First-principles data

Calculations on CsBaBiF6 (Cmcm) (element: F, temperature: 800, vacancies: 0) with PET-MAD, by classical dynamics yield a log₁₀ Dtr of F in the defect-free crystal at 800 K (uMLIP-MD, value or upper bound) of -5.16 cm²/s, a log₁₀ σ_ion of F (value or upper limit, 800 K, perfect crystal, uMLIP-MD) of -0.38 S/cm and an activation energy for F diffusion in the perfect crystal from MD with a universal potential of 0.33 eV.

Calculations on KBiF4 (I41/amd) (element: F, temperature: 800, vacancies: 0) with PET-MAD, by classical dynamics yield a log₁₀ Dtr of F in the defect-free crystal at 800 K (uMLIP-MD, value or upper bound) of -4.78 cm²/s, a log₁₀ σ_ion of F (value or upper limit, 800 K, perfect crystal, uMLIP-MD) of 0.25 S/cm and an activation energy for F diffusion in the perfect crystal from MD with a universal potential of 0.18 eV.

With PET-MAD, by classical dynamics, we obtain for Rb2BaHgF6 (P21/c) (element: F, temperature: 800, vacancies: 0) a log₁₀ Dtr of F in the defect-free crystal at 800 K (uMLIP-MD, value or upper bound) of -5.65 cm²/s, a log₁₀ σ_ion of F (value or upper limit, 800 K, perfect crystal, uMLIP-MD) of -0.83 S/cm and an activation energy for F diffusion in the perfect crystal from MD with a universal potential of 0.38 eV.

With PET-MAD, by classical dynamics, we obtain for SrPaF7 (P21/m) (element: F, temperature: 800, vacancies: 0) a log₁₀ Dtr of F in the defect-free crystal at 800 K (uMLIP-MD, value or upper bound) of -5.25 cm²/s, a log₁₀ σ_ion of F (value or upper limit, 800 K, perfect crystal, uMLIP-MD) of -0.31 S/cm and an activation energy for F diffusion in the perfect crystal from MD with a universal potential of 0.18 eV.

With PET-MAD, by classical dynamics, we obtain for cubic perovskite RbHgF3 (element: F, temperature: 800, vacancies: 0) (remark: an upper limit) a log₁₀ Dtr of F in the defect-free crystal at 800 K (uMLIP-MD, value or upper bound) of -8.17 cm²/s and a log₁₀ σ_ion of F (value or upper limit, 800 K, perfect crystal, uMLIP-MD) of -3.87 S/cm.

Calculations on K3LaF6 (P21/c) (element: F, temperature: 800, vacancies: 0) with PET-MAD, by classical dynamics (remark: an upper limit, from simulated cells that differ widely) yield a log₁₀ Dtr of F in the defect-free crystal at 800 K (uMLIP-MD, value or upper bound) of -5.83 cm²/s and a log₁₀ σ_ion of F (value or upper limit, 800 K, perfect crystal, uMLIP-MD) of -1.14 S/cm.